Computed values

HSE run on Ba4CuNiTi2O12 (Cm) finished: calculated VBM–CBM gap = 1.70 eV